First-principles data

Si(100)-(2×1), with one OH and one H on each dimer, and every OH on the same side of the row, C atom (in a molecule with no bond to the surface; bonded to 2 C and N) of intact adsorbed aniline, coverage 0.85 per nm² by PBEsol ΔSCF on r²SCAN+rVV10 geometries => C 1s binding energy (referenced to the vacuum level of the adsorbate-free surface, calibrated to one measured line) 290.50 eV
tetragonal Zr5Te4 [I4/m, No. 87], at the r2SCAN equilibrium geometry by r2SCAN => ρ₀λ product along a (constant mean free path approximation) 24.8 ×10⁻¹⁶ Ω m², ρ₀λ product along c (constant mean free path approximation) 26.9 ×10⁻¹⁶ Ω m², ρλ product (constant mean free path, from the direction-averaged conductivity) 25.4 ×10⁻¹⁶ Ω m²
gaseous ReI5, name: rhenium pentaiodide by r²SCAN-D4//ωB97X-D3(BJ) (remark: not checked against measurements; includes a large, rough spin-orbit shift; probably a little low, as the bonds to iodine come out too short) => vertical detachment energy of the anion 3.69 eV
equilibrium in water between reactants [Ge(OH)5]⁻ + H4SiO4 and products [Ge(H3SiO4)(OH)4]⁻ + H2O, ligand, in any protonation state: silicate by ωB97M-V/SMD//B3LYP-D4 with no outer waters (remark: not checked against measurements, and ωB97M-V/SMD's mean absolute error on binding constants is 8.1 log units) => logarithmic equilibrium constant log K at 25 °C 3.0, ΔrG° at 25 °C -16.9 kJ mol⁻¹
monoclinic HfO2, Cu_Hf, charge +1, spin 1, about C1 symmetry, nucleus: Cu with 4 O at 1.80 to 1.84 Å, part of the defect, 1.84 Å from the atom with the most spin by PBEsol on HSE06 geometries (remark: a lower, rearranged state exists; the ground state is unsure) => net unpaired spin inside the atomic Voronoi polyhedron 0.049 electrons
aqueous Sn(OH)3-OSn(OH)3 + H2PO4⁻ reaction (Sn–O cleavage, SnO2 cluster model), 3 additional explicit waters, etchant concentration 1 mol/L, via initial coordination of the entering group to the metal by ωB97M-V/SMD//B3LYP-D4 (remark: this method missed its lab check; the change with temperature is unreliable; the metal has fewer neighbors than in many solids, so may react far more easily than its film; the metal may hold too few waters; ωB97M-V's barriers on metals are below measured ones; forms with a further bridge, which can be much lower, were left out) => Gibbs free energy barrier at 80 °C (largest rise from the reactants or any preceding minimum) 41.9 kJ mol⁻¹, log10 of the reaction rate per bond in 1/s from the Eyring equation at 80 °C with 1 M etchant 6.7, Gibbs free energy barrier at 160 °C (largest rise from the reactants or any preceding minimum) 44.0 kJ mol⁻¹, log10 of the reaction rate per bond in 1/s from the Eyring equation at 160 °C with 1 M etchant 7.7
N-for-O substitution in amorphous In-Ga oxide with 3 In to every 1 Ga, O site, d(In–O) = 2.14, 2.19, 2.28 Å in the defect-free cell by HSE06 (relaxed in HSE06) (remark: a learned potential made the glass; not checked against measurements, and a related check on crystals missed; the RPA puts such levels lower in energy; one site in one model) => (+1/-1) transition level below the conduction band 0.29 eV
gas-phase ion-pair formation e⁻ + Cu(CO)2 → Cu(CO)⁻ (as loosely held pieces) + CO⁺ + e⁻ by B2GP-PLYP-D3(BJ)//ωB97X-D3(BJ) (remark: not checked against measurements; a ground state's spin is unsure) => 0 K thermochemical limit for the reaction 14.59 eV